{"compound": "Q³ α-cristobalite SiO2(101) surface (4.9 SiOH nm⁻²)", "system": "band of the Si-O stretch of OH bonded to Hf and Si (one mode per cell) at the reacting site after the step O-H* + Hf(NEtMe)4 → O-Hf(NEtMe)3* + HNEtMe, 1.6 nm² cell", "method": "r2SCAN+rVV10", "remark": "not checked against measurements; the product may have lower forms", "out-of-plane IR intensity per cell [km/mol]": 100}